First-principles data

According to PBEsol, a (110) film of Hf5In3 (about 11 Å thick ({100} on the underlying cubic axes)) has an electronic density of states near the Fermi level (within about 0.2 eV) of 1.026 states/eV per atom.
According to vdW-DF2, the (11-20) surface of Zr4AsN2S in P-6m2 (6.8 Å film) has an electronic density of states near the Fermi level (within about 0.2 eV) of 0.584 states/eV per atom.
According to HSEsol, a (100) film of Ag3Au2 (about 10 Å thick, with Cd for the outermost Ag) (remark: doubtful) has an electronic density of states near the Fermi level (within about 0.2 eV) of 0.276 states/eV per atom.
According to PBEsol, the (100) facet of Ge2Ta3 in P4/mbm, no. 127 (6.8 Å film) has an electronic density of states near the Fermi level (within about 0.2 eV) of 0.905 states/eV per atom.
According to SG4, the (10-10) facet of IrLaSn in P-62m, no. 189 (12.9 Å film) has an electronic density of states near the Fermi level (within about 0.2 eV) of 0.751 states/eV per atom.
At the rVV10 level, Al5Ir4Nb in P4/mmm, no. 123 shows an electronic density of states near the Fermi level (within about 0.2 eV) of 0.264 states/eV per atom.
At the HSE06 level, the (100) facet of Ga5Mg in C2/m, no. 12 (9.1 Å film) (remark: doubtful) shows an electronic density of states near the Fermi level (within about 0.2 eV) of 0.264 states/eV per atom.
According to HSE06, the (11-20) facet of AlC2Ta2Zr3 in P3m1, no. 156 (7.9 Å film) has an electronic density of states near the Fermi level (within about 0.2 eV) of 0.462 states/eV per atom.
At the r2SCAN+D4 level, the (010) facet of Ag2GaS3 in Cc, no. 9 (6.0 Å film) shows an electronic density of states near the Fermi level (within about 0.2 eV) of 0.826 states/eV per atom.
At the GAM level, a (010) film of Ag2Ba4N (about 12 Å thick (on the ordered crystal's own axes), with Sr for the outermost Ba) shows an electronic density of states near the Fermi level (within about 0.2 eV) of 0.876 states/eV per atom.
At the r2SCAN level, a (110) film of Al5Fe4Ir (about 8 Å thick, with Zn for the outermost Al) shows an electronic density of states near the Fermi level (within about 0.2 eV) of 0.501 states/eV per atom, a spin polarization around the Fermi energy of -13.78 % and a largest on-site spin moment of 2.893 μ_B.
According to PBEsol, the (010) facet of S2SiTe3Y6 in C2/m, no. 12 (12.2 Å film) has an electronic density of states near the Fermi level (within about 0.2 eV) of 0.489 states/eV per atom.
According to SCAN+rVV10, the (11-20) surface of MgSc4C2S in P-6m2 (8.4 Å film) has an electronic density of states near the Fermi level (within about 0.2 eV) of 0.467 states/eV per atom.
According to r2SCAN+SOC, C8La in P6/mmm, no. 191 has an electronic density of states near the Fermi level (within about 0.2 eV) of 0.187 states/eV per atom.
According to WC, the (001) surface of Mg5Rh6Cu in Immm (6.5 Å film) has an electronic density of states near the Fermi level (within about 0.2 eV) of 1.339 states/eV per atom.
According to HSE06, the (100) facet of Co4Sb2Sc in P4_2/mnm, no. 136 (3.6 Å film) has an electronic density of states near the Fermi level (within about 0.2 eV) of 0.322 states/eV per atom, a spin polarization around the Fermi energy of -36.36 % and a largest on-site spin moment of 2.114 μ_B.
At the BEEF-vdW level, a (100) film of InPSr (about 7 Å thick (on the ordered crystal's own axes), with Ba for the outermost Sr) (remark: doubtful) shows an electronic density of states near the Fermi level (within about 0.2 eV) of 0.435 states/eV per atom.
At the r2SCAN+D3(BJ)-ATM level, the (010) surface of V4Pd in Fmmm (6.4 Å film) shows an electronic density of states near the Fermi level (within about 0.2 eV) of 1.042 states/eV per atom.
According to PBEsol, the (010) surface of Pd5NiGeSi2 in Amm2 (16.9 Å film) has an electronic density of states near the Fermi level (within about 0.2 eV) of 0.237 states/eV per atom.
At the PBEsol level, the (100) facet of GaHf2Ni2 in P4/mbm, no. 127 (10.3 Å film) shows an electronic density of states near the Fermi level (within about 0.2 eV) of 0.825 states/eV per atom.
According to r2SCAN+rVV10, the (101) facet of Ru2Ti3 in P4/mmm, no. 123 (9.0 Å film) has an electronic density of states near the Fermi level (within about 0.2 eV) of 0.742 states/eV per atom.
According to PBEsol, the (11-20) facet of Al3Cu3Ni in R3m, no. 160 (5.4 Å film) has an electronic density of states near the Fermi level (within about 0.2 eV) of 0.478 states/eV per atom.
According to AM05, the (100) facet of MgMnPd6 in I4mm, no. 107 (5.8 Å film) has an electronic density of states near the Fermi level (within about 0.2 eV) of 0.775 states/eV per atom, a spin polarization around the Fermi energy of 11.72 % and a largest on-site spin moment of 4.093 μ_B.
According to HSE06, a (001) film of AlSe2Y3 (about 13 Å thick (on the ordered crystal's own axes), with Lu for the outermost Y) has an electronic density of states near the Fermi level (within about 0.2 eV) of 0.146 states/eV per atom.
At the HSE06 level, Au2InLa3Mg3 in P-62m, no. 189 shows an electronic density of states near the Fermi level (within about 0.2 eV) of 0.650 states/eV per atom.
At the r2SCAN level, the (110) facet of ordered Mg0.75Zn0.25Au in P4/mmm, no. 123 (6.9 Å film) shows an electronic density of states near the Fermi level (within about 0.2 eV) of 0.267 states/eV per atom.
At the r2SCAN+SOC level, the (100) surface of PtTe5 in Cmmm (6.2 Å film) shows an electronic density of states near the Fermi level (within about 0.2 eV) of 0.580 states/eV per atom.
At the PBEsol level, the (001) facet of CaGa2Pt in Cmcm, no. 63 (10.4 Å film) shows an electronic density of states near the Fermi level (within about 0.2 eV) of 0.455 states/eV per atom.
According to HSE06, CuNiSi2Zr in I-4m2, no. 119 has an electronic density of states near the Fermi level (within about 0.2 eV) of 0.201 states/eV per atom.
According to MS0, the (100) surface of In3Ga2Sn2 in C2/m (5.1 Å film) has an electronic density of states near the Fermi level (within about 0.2 eV) of 0.522 states/eV per atom.
According to HISS, the (110) facet of AsFeMn2 in F-43m, no. 216 (6.0 Å film) has an electronic density of states near the Fermi level (within about 0.2 eV) of 0.228 states/eV per atom, a spin polarization around the Fermi energy of 4.65 % and a largest on-site spin moment of 4.040 μ_B.
At the r2SCAN level, the (100) facet of MgNiSn2 in Cmmm, no. 65 (11.5 Å film) shows an electronic density of states near the Fermi level (within about 0.2 eV) of 0.499 states/eV per atom.